HSE06 on r2SCAN geometries run on InGaZnO₄ in a low-density amorphous state at 4.75 g/cm³, Ga atom (bonded to 4 O; 3.86 Å from the defect) at interstitial H (charge -1; as a hydroxyl; nearest metals Ga at 2.4 Å, Ga at 2.5 Å, Zn at 2.5 Å, Zn at 3.2 Å and In at 3.4 Å) (remark: such values missed their lab check; a learned potential made the glass; metals trap two of the electrons, and in HSE06 such forms are almost never as stable as charge +1; includes a lasting rearrangement of the glass) finished: ⁷¹Ga QCC (C_Q) = 27.9 MHz